Computed values

1. AuCsC2(110) slab (P4/mmm, tetragonal), t_film = 10.0 Å: optB88-vdW electron affinity 2.87 eV
2. YF3 (P-3c1), (0001) surface, 6.9 Å film: r²SCAN+SOC electron affinity 1.19 eV